Calculated properties

TiCuAl4 (space group Cmmm), Fe substituting for Cu, 1 in 4 by DFT-r2SCAN (remark: doubtful: it includes the strain energy of another functional's geometry) => substitution energy E_sub -0.32 eV
AlGaInP₃ (space group P3m1), Ge on the In site, 1-in-4 replacement by DFT-PBE => substitution energy E_sub 0.97 eV
ordered Zr₀.₅Ti₀.₅O₂ (space group I-4m2), Y on the Zr site, 1-in-5 replacement by PET-OMat-S (machine-learned potential) => substitution energy E_sub 1.71 eV
CuAl₂ (space group P-3m1), Sn on the Al site, biaxially strained by +2% in the (0001) plane ({111} in cubic notation), substituted fraction 1/18 by PET-OMAD-S (machine-learned potential) => substitution energy E_sub 0.54 eV
Nb4As3P (space group Cm), Sb substituting for P, 1 in 6 by DFT-r2SCAN => substitution energy E_sub 2.31 eV
GaS (space group R-3m), As on the S site, doped at 1 in 32, biaxially strained by +2.4% in the (0001) plane by r²SCAN+D4 => substitution energy E_sub 1.72 eV
ordered Ga₀.₅Al₁.₅NAs (space group R3m), S on the N site (next to 3 Al and 1 Ga), 1-in-8 replacement by DFT-PBEsol (remark: doubtful) => substitution energy E_sub -0.19 eV
PtIn2 (space group Fm-3m), Pd substituting for Pt, 1 in 8 by DFT-r2SCAN => substitution energy E_sub 0.38 eV
Ga₃PtY (space group I-4m2), Zn on the Ga site (5-fold site), 1-in-15 replacement by DFT (LDA) (remark: doubtful: it includes the strain energy of another functional's geometry) => substitution energy E_sub 0.39 eV
InB₂N₃ (space group P3m1), Zn on the In site (site 2 of 2), 1-in-8 replacement by DFT (LDA) (remark: doubtful: it includes the strain energy of another functional's geometry) => substitution energy E_sub -2.22 eV
Zn₄MgCaAs₄ (space group P2/m), Lu on the Ca site, 1-in-4 replacement by DFT-r2SCAN => substitution energy E_sub 0.86 eV
InN, Al on the In site, 1-in-18 replacement by MACE-MPA-0 (machine-learned potential) => substitution energy E_sub -2.65 eV
ordered In₀.₂₅Ga₀.₇₅Se₀.₇₅S₀.₂₅ (space group P3m1), I on the Se site (site 1 of 3), 1-in-12 replacement by DFT (LDA) (remark: doubtful: it includes the strain energy of another functional's geometry) => substitution energy E_sub 0.93 eV
KNbO3 (space group P4mm), Sr substituting for K, 1 in 8 by MACE-MPA-0 (machine-learned potential) => substitution energy E_sub -2.73 eV
La₃Cs₃Si₂I₄ (space group Cc), Ba on the La site (site 1 of 3), 1-in-6 replacement by PET-OMat-S (machine-learned potential) => substitution energy E_sub -0.14 eV
Sb2O5 (space group Cmcm), F substituting for O (site 3 of 3), 1 in 30 by PBE+D3(BJ) => substitution energy E_sub -0.37 eV
ordered W₀.₂₅Mo₀.₇₅N (space group P-6m2), P on the N site (next to 3 Mo and 3 W), 1-in-16 replacement by PET-MAD-S 1.6 (machine-learned potential) => substitution energy E_sub 1.95 eV
B₂NP (space group P3m1), Si on the P site, 1-in-9 replacement by DFT-PBE => substitution energy E_sub 1.57 eV
Nb₂TaC₃ (space group P-3m1), Ti on the Nb site, 1-in-8 replacement by PET-MAD-S 1.6 (machine-learned potential) => substitution energy E_sub -0.94 eV
Mo₃ZrTe₈ (space group Pm), P on the Te site (site 3 of 8), 1-in-16 replacement by DFT (LDA) (remark: doubtful: it includes the strain energy of another functional's geometry) => substitution energy E_sub 0.40 eV
Ni₆PtFe (space group Fm-3m), Au on the Pt site, 1-in-4 replacement by DFT-PBEsol => substitution energy E_sub 0.74 eV
CuSrP (space group P6₃/mmc), Si on the P site, 1-in-8 replacement by PET-OMat-S (machine-learned potential) => substitution energy E_sub 1.61 eV
LaYCu2Sb4 (space group P4mm), Zr substituting for La, 1 in 4 by DFT (LDA) (remark: doubtful: it includes the strain energy of another functional's geometry) => substitution energy E_sub 1.74 eV
Ni (space group Fm-3m), Ag substituting for Ni, 1 in 27 by PET-OMat-S (machine-learned potential) => substitution energy E_sub 1.17 eV
AlKF₄ (space group I-4m2), Sr on the K site, 1-in-8 replacement by PET-OMat-S (machine-learned potential) => substitution energy E_sub -1.23 eV
chalcopyrite InCuSe₂ (space group I-42d), Cd on the In site, 1-in-8 replacement by DFT-PBE => substitution energy E_sub 0.19 eV
Zn₂MgO₃ (space group P2₁), La on the Mg site, 1-in-4 replacement by SCAN (remark: doubtful: it includes the strain energy of another functional's geometry) => substitution energy E_sub 0.53 eV
NbWAl6 (space group Cmmm), Zn substituting for Al (site 1 of 3), 1 in 24 by rev-vdW-DF2 (remark: doubtful: it includes the strain energy of another functional's geometry) => substitution energy E_sub -0.18 eV
MoCo2 (space group Fd-3m), Pt substituting for Co, 1 in 16 by DFT-PBEsol => substitution energy E_sub 0.17 eV
Ge₂SiN₄ (space group Imma), Al on the Ge site (6-fold site), 1-in-8 replacement by PET-OMat-S (machine-learned potential) => substitution energy E_sub -1.74 eV
β-Si3N4 (space group P63/m), C substituting for N (site 1 of 2), 1 in 16 by PBE+D3(BJ) => substitution energy E_sub 3.57 eV
LuLaF₆ (space group P2/m), In on the La site, 1-in-4 replacement by DFT-PBEsol => substitution energy E_sub 6.28 eV